Simulation summary

Within r²SCAN, a La₀.₇Al₀.₃O₁.₅/SiGe₃ stack (remark: a learned potential made the glass; this method failed its lab check) is found to have a volumetric mass density of the gate dielectric of 5.406 g cm⁻³ and an optical permittivity of the dielectric of 3.782. a Zr₀.₉Si₀.₁O₁.₂₂N₀.₅₂/ML molybdenum disulfide stack was studied in r²SCAN (remark: a learned potential made the glass; this method failed its lab check), where its volumetric mass density of the gate dielectric equals 5.112 g cm⁻³ and its optical permittivity of the dielectric equals 5.247. a lanthanum yttrium oxide/ML tungsten disulfide stack was studied in r²SCAN (remark: a learned potential made the glass; this method failed its lab check), where its volumetric mass density of the gate dielectric equals 5.471 g cm⁻³ and its optical permittivity of the dielectric equals 3.926. a Ti₀.₁Zr₀.₉O₂/silicon stack was studied in r²SCAN (remark: a learned potential made the glass; this method failed its lab check), where its volumetric mass density of the gate dielectric equals 5.157 g cm⁻³ and its optical permittivity of the dielectric equals 4.598. Within r²SCAN, an Y₀.₈Sr₀.₂O₁.₂N₀.₁₃/SiGe₃ stack (remark: a learned potential made the glass; this method failed its lab check) is found to have a volumetric mass density of the gate dielectric of 4.750 g cm⁻³ and an optical permittivity of the dielectric of 3.904. a Ga₀.₉La₀.₁O₁.₅/4H-SiC stack was studied in r²SCAN (remark: a learned potential made the glass), where its volumetric mass density of the gate dielectric equals 5.070 g cm⁻³ and its optical permittivity of the dielectric equals 3.441. Within r²SCAN, an Al₀.₆La₀.₄O₁.₅/4H-SiC stack (remark: a learned potential made the glass) is found to have a volumetric mass density of the gate dielectric of 4.469 g cm⁻³ and an optical permittivity of the dielectric of 3.275. an In₂Zn₂O₅/gallium nitride stack was studied in r²SCAN (remark: a learned potential made the glass), where its volumetric mass density of the gate dielectric equals 6.184 g cm⁻³ and its optical permittivity of the dielectric equals 4.580. a SiN₀.₃₆O₁.₄₅/4H-SiC stack was studied in r²SCAN (remark: a learned potential made the glass), where its volumetric mass density of the gate dielectric equals 2.407 g cm⁻³ and its optical permittivity of the dielectric equals 2.474. Within r²SCAN, a Mg₀.₈Ta₀.₂O₁.₃/silicon stack (remark: a learned potential made the glass; this method failed its lab check) is found to have a volumetric mass density of the gate dielectric of 4.536 g cm⁻³ and an optical permittivity of the dielectric of 3.135. Within r²SCAN, a hafnium oxide/gallium phosphide stack (remark: a learned potential made the glass; this method failed its lab check) is found to have a volumetric mass density of the gate dielectric of 8.912 g cm⁻³ and an optical permittivity of the dielectric of 4.128. Within r²SCAN, a Sr₀.₃Be₀.₇O/gallium nitride stack (remark: a learned potential made the glass) is found to have a volumetric mass density of the gate dielectric of 3.394 g cm⁻³ and an optical permittivity of the dielectric of 2.820.